Simulation summary

r2SCAN predicts that Cr2ZrO4 [I41/a] has a formation enthalpy of -2.66 eV/atom. revTPSS gives tetragonal Ta-Mn-Co compound TaMn$_{3}$Co$_{4}$ [I4/mmm] a cell volume per atom of 11.4 Å³/atom. HSE06 gives hexagonal BaV$_{2}$O$_{2}$F$_{8}$ [P622] (spin polarisation off) a calculated minimum direct energy gap of 5.59 eV and a density of 2.43 g/cm^3. LDA predicts that cubic Fe-Pd-Al compound FePdAl$_{2}$ [Fm$\bar{3}$m] (remark: the magnetic order is undecided) has a largest atomic magnetic moment of 0.30 μ_B, a magnetic polarization J of 0.00 T, a magnitude of the spin polarization at the Fermi level of 0.00 % and a FM stabilisation energy against the most favourable competing order of -1 meV per magnetic atom. r2SCAN gives hexagonal Ti$_{5}$C$_{2}$S [P6$_{3}$/mmc] a density of 4.54 g/cm^3, an energy relative to competing phases of 68 meV/atom, an energy of cohesion of 6.15 eV/atom and a density of states at the Fermi level of 0.48 per eV per atom. r2SCAN+rVV10 predicts that triclinic YPtTiTe$_{5}$ (yttrium platinum titanium telluride) [P1] has a cell volume per atom of 29.5 Å³/atom. r2SCAN predicts that cubic LiTaMnH$_{6}$ (lithium tantalum manganese hydride) [F$\bar{4}$3m] has a compression modulus of 131 GPa. r2SCAN predicts that hexagonal Ag$_{2}$OF [P$\bar{6}$m2] has a calculated bandgap of 0.00 eV. r2SCAN gives NiAl6 [P2/m] (no spin) a density of 3.36 g/cm^3, an energy of cohesion of 3.92 eV/atom and a density of states at the Fermi level of 0.341 per eV per atom. PBEsol predicts that orthorhombic Co-Zn compound CoZn [Pnma] has a net magnetization of 0.62 Bohr magnetons per atom. r2SCAN predicts that trigonal Sr$_{3}$LaTa$_{3}$Nb$_{6}$Te$_{3}$O$_{36}$ [P$\bar{3}$m1] has a G of 80.7 GPa and a Young modulus of 189 GPa. r2SCAN+rVV10 predicts that monoclinic ZnBe$_{2}$Te$_{3}$ (zinc beryllium telluride) [C2] has a calculated minimum direct energy gap of 2.39 eV. r2SCAN+U+rVV10 predicts that monoclinic TiSnO$_{2}$ (titanium tin oxide) [P2$_{1}$] has a formation enthalpy of -2.41 eV/atom. r2SCAN gives La2ScAlO6 [P21/c] a formation enthalpy of -3.72 eV/atom. r2SCAN+U gives rhombohedral ZnPtCrO$_{3}$ (zinc platinum chromium oxide) [R$\bar{3}$m] a cell volume per atom of 11.4 Å³/atom. a learned potential, on a structure that the potential relaxed and DFT didn't predicts that tetragonal KSrAs (potassium strontium arsenide) [P4/nmm] has a volume of the MLFF-optimized structure without DFT optimization of 37.38 Å³/atom, a MLIP formation energy (MLIP-relaxed structure, no DFT relaxation) of -0.898 eV/atom and a MLIP energy above competing phases (MLIP-relaxed structure, no DFT relaxation) of 51 meV/atom. r2SCAN gives monoclinic Ti$_{2}$Ga$_{2}$N (titanium gallium nitride) [Cm] a density of 6.14 g/cm^3, an energy relative to competing phases of 45 meV/atom, an energy of cohesion of 5.01 eV/atom and a density of states at the Fermi level of 0.36 per eV per atom. r2SCAN+U gives orthorhombic CoPtGa$_{2}$O$_{6}$ (cobalt platinum gallium oxide) [Pcca] (remark: the magnetic order is undecided) a largest atomic magnetic moment of 2.56 μ_B, a magnetic polarization J of 0.00 T and a FM stabilisation energy against the most favourable competing order of -1 meV per magnetic atom. r2SCAN gives rhombohedral Sr$_{5}$O$_{3}$ (strontium oxide) [R$\bar{3}$m] a formation enthalpy of -2.11 eV/atom. r2SCAN gives the orthorhombic Ca-Ni compound Ca$_{7}$Ni$_{13}$(100) surface [Cmcm] a work function φ of 2.98 eV. r2SCAN predicts that a (010) slab of monoclinic Li$_{2}$RuVO$_{6}$ (lithium ruthenium vanadium oxide) [Pc] has an E$_{vac}$ − E$_{VBM}$ of 6.39 eV. r2SCAN gives orthorhombic Rb$_{2}$MgHfO$_{4}$ (rubidium magnesium hafnium oxide) [Pnnm] a density of 6.24 g/cm^3, an energy relative to competing phases of 112 meV/atom and an energy of cohesion of 5.27 eV/atom. PBEsol+DMFT at 600 K with a fixed double counting gives cubic Hf-Tc-Pd compound Hf$_{2}$TcPd [Fm$\bar{3}$m] a magnetic-ion share of the DMFT DOS at the gap edge where that share is smaller (0 if gapless or if a wide band sets the gap) of 0.00 %. r2SCAN predicts that monoclinic YCoSi$_{2}$ (yttrium cobalt silicide) [P2$_{1}$/m] has a largest atomic magnetic moment of 0.60 μ_B, a magnetic polarization J of 0.11 T, a magnitude of the spin polarization at the Fermi level of 32 % and a FM stabilisation energy against the most favourable competing order of 10 meV per magnetic atom. r2SCAN+rVV10 predicts that tetragonal BaCu$_{2}$S$_{2}$ (barium copper sulfide) [I4/mmm] has a G of 35 GPa and a Young modulus of 91 GPa. G0W0@r2SCAN predicts that tetragonal RbSiNH$_{4}$F$_{14}$ [I$\bar{4}$] has a lowest direct E$_{g}$^QP (G0W0 from r2SCAN) of 10.40 eV and an energy difference between the lowest direct and fundamental quasiparticle gaps (G₀W₀, r²SCAN starting point) of 0.00 eV. r2SCAN+U gives monoclinic AlVSiBO$_{6}$ [P2$_{1}$/c] a formation enthalpy of -2.85 eV/atom. HSE06 gives CuHgF7 [P-1] a calculated bandgap of 1.67 eV. r2SCAN+DMFT at 600 K with a fixed double counting, paramagnetic predicts that orthorhombic HfTi$_{2}$Co$_{4}$Sn$_{2}$Sb [Imm2] (double counting: fixed, bands: r2scan, kelvin: 600) has a band gap of the paramagnetic state from DMFT of 0.0 eV, a largest PM-state long-lived site magnetic moment along one axis calculated with DMFT of 0.67 μ_B and a max. local √⟨m_z²⟩ (DMFT) of 1.58 μ_B. r2SCAN+U gives monoclinic Na$_{3}$CrF$_{5}$ (sodium chromium fluoride) [Cm] a formation enthalpy of -2.85 eV/atom. r2SCAN+U predicts that tetragonal Li$_{2}$Mn$_{3}$Rh$_{2}$O$_{10}$ (lithium manganese rhodium oxide) [I4$_{1}$] (remark: the magnetic order is undecided) has a net magnetization of 0.53 Bohr magnetons per atom. r2SCAN+rVV10 gives monoclinic ZnBe$_{2}$Se$_{3}$ (zinc beryllium selenide) [C2] a density of 4.74 g/cm^3, an energy relative to competing phases of 13 meV/atom and an energy of cohesion of 3.82 eV/atom.